Crystal & Case & Theory & Remark & Result \\
\hline
amorphous In-Ga-Zn-O (In:Ga:Zn = 2:2:1) & O atom (bonded to 2 In, 1 Ga and 1 Zn; 2.79 Å from the defect) at interstitial H (charge -1; as H on metal; nearest metals Ga at 1.6 Å, In at 2.5 Å, Zn at 3.3 Å, Zn at 3.3 Å and In at 3.3 Å) & r²SCAN & not checked against measurements; a learned potential made the glass; usually not the lowest form at this charge; without the cell's charged background, about 0.2 eV higher per unit of positive charge; with the core hole its sign may differ & initial-state O 1s core-level shift (CLS) from the mean O binding energy in the defect-free film -0.02 eV; initial-state O 1s core-level shift (CLS) from the same atom's binding energy in the pristine structure -0.10 eV \\
amorphous SiO$_{2}$ with a surface OH concentration of 4.1 × 10¹⁴ cm⁻² & etch step (*O)3Si(OH) + HF(g) → (*O)3SiF + H2O(g) (HF replacing OH), initial d(Si–O) = 1.59, 1.61, 1.64, 1.65 Å at one Si site, 1.45 nm² supercell & rev-vdW-DF2//r2SCAN+rVV10 & not checked against measurements; one patch of a glass that a learned potential made; one site of one small amorphous model; the surface is metastable, as it has a lower form & adsorption energy E$_{ads}$ prior to reaction, with negative values for exothermic adsorption -0.70 eV; reaction energy from the separated reactants to the separated products -0.09 eV; overall reaction energy at the most favorable site found, separated reactants to separated products -0.25 eV; ΔE$_{rxn}$ (separated reactants → adsorbed products, before desorption) -0.73 eV; desorption energy (E$_{des}$) of the gas-phase product 0.64 eV \\
amorphous In-Ga-Zn oxide (In:Ga:Zn = 5:1:6) & In atom (bonded to 5 O; 3.07 Å from the defect) at interstitial H (charge -1; as a hydroxyl; nearest metals Zn at 2.4 Å, In at 2.6 Å, In at 2.8 Å, In at 2.9 Å and In at 3.1 Å) & LAK on r2SCAN geometries & such values missed their lab check, which had only other elements; a learned potential made the glass; metals trap two of the electrons, and in HSE06 such forms are almost never as stable as charge +1; includes a lasting rearrangement of the glass; the sign means little, as η is near 1 & C_Q(¹¹⁵In) -212 MHz \\
a-InGaZnO$_{4}$ obtained at a quenching rate of 270 K ps⁻¹ & O atom (bonded to 1 In, 1 Ga and 1 Zn; 3.03 Å from the defect) at an O vacancy holding one H (charge +1; as H on metal; the missing O was bonded to 2 In and 2 Zn; nearest metals Zn at 1.8 Å, Zn at 1.8 Å, In at 2.6 Å, In at 2.7 Å and Ga at 2.8 Å) & LAK on r2SCAN geometries & such values missed their lab check; a learned potential made the glass & C_Q(¹⁷O) 4.90 MHz \\
wurtzite-type Al$_{0.67}$Sc$_{0.33}$N substituted with magnesium on 6.25% of the cation sites and compensating nitrogen vacancies on 2.08% of the nitrogen sites & fully relaxed, one Al$_{29}$Sc$_{16}$Mg$_{3}$N$_{47}$ SQS, uniform switching through the layered hexagonal (P6_3/mmc) structure & PBEsol & not checked against measurements & barrier height for polarization switching 50.3 meV per formula unit; relative energy of the reversed state (initial state = 0, dopants not redistributed) 16.9 meV per formula unit \\
vapor-phase elimination of atomic F from TaF$_{3}$(OH) to give TaF$_{2}$(OH) & - & B2GP-PLYP-D3(BJ)//ωB97X-D3(BJ) & not checked against measurements & bond strength (BDE, 0 K) 5.71 eV \\
loss of one H atom from adsorbed CH$_{3}$CHO to the Rh(111) surface, leaving CH$_{3}$CO* and H* & - & RPBE//rev-vdW-DF2 & not checked against measurements & reaction energy for separately adsorbed reactants and products -0.76 eV \\
solid Zr(C5H5)2(CH3Se)2 (CH3Se has SMILES C[Se-]) & molecular crystal, space group P41212, 4 formula units per primitive cell, hypothetical packing copied from the Hf analogue & PBE0-D4//rev-vdW-DF2 & the same calculation in rev-vdW-DF2 missed its lab check on differences between like compounds & E$_{sub}$ (no ZPE or thermal corrections) 115.0 kJ/mol; heat of sublimation at 298 K (approximated as static energy − 2RT) 110.0 kJ/mol; D4 dispersion correction to the static sublimation energy 106.4 kJ/mol \\